[transition-state theory on r2SCAN+rVV10] a single Ge adatom on Pt(111) (remark: this method missed its lab check on barriers; the program warned about an electronic state): jump rate per path along the easiest diffusion direction at 25 °C = 6.6e+07 s⁻¹, jump rate per path along the easiest diffusion direction at 100 °C = 5.6e+08 s⁻¹, jump rate per path along the easiest diffusion direction at 250 °C = 6.4e+09 s⁻¹, jump rate per path along the easiest diffusion direction at 400 °C = 2.5e+10 s⁻¹
[transition-state theory on PBEsol with r2SCAN+rVV10's prefactor] a single In adatom on Cu(100) (remark: the same calculation in r2SCAN+rVV10 missed its lab check on barriers): jump rate per path along the easiest diffusion direction at 25 °C = 4.1e+07 s⁻¹, jump rate per path along the easiest diffusion direction at 100 °C = 3.7e+08 s⁻¹, jump rate per path along the easiest diffusion direction at 250 °C = 4.4e+09 s⁻¹, jump rate per path along the easiest diffusion direction at 400 °C = 1.8e+10 s⁻¹
[transition-state theory on RPBE with PBEsol's prefactor] a single W adatom on Ru(0001) with Ga in a quarter of its top layer (remark: not checked against measurements; the added element's arrangement is assumed): jump rate per path along the easiest diffusion direction at 25 °C = 9e-11 s⁻¹, jump rate per path along the easiest diffusion direction at 100 °C = 3e-06 s⁻¹, jump rate per path along the easiest diffusion direction at 250 °C = 0.43 s⁻¹, jump rate per path along the easiest diffusion direction at 400 °C = 310 s⁻¹
[transition-state theory on PBEsol with r2SCAN+rVV10's prefactor] sodium adatom on tungsten (100) (remark: the same calculation in r2SCAN+rVV10 missed its lab check on barriers): jump rate per path along the easiest diffusion direction at 25 °C = 7.3e+09 s⁻¹, jump rate per path along the easiest diffusion direction at 100 °C = 2.2e+10 s⁻¹, jump rate per path along the easiest diffusion direction at 250 °C = 7.8e+10 s⁻¹
[transition-state theory on r2SCAN+rVV10 with PBEsol's prefactor] nickel adatom on rhodium (110) (remark: this method missed its lab check on barriers; the slab's magnetism may be an artefact): jump rate per path along the easiest diffusion direction at 25 °C = 97000 s⁻¹, jump rate per path along the easiest diffusion direction at 100 °C = 2.9e+06 s⁻¹, jump rate per path along the easiest diffusion direction at 250 °C = 1.4e+08 s⁻¹, jump rate per path along the easiest diffusion direction at 400 °C = 1.2e+09 s⁻¹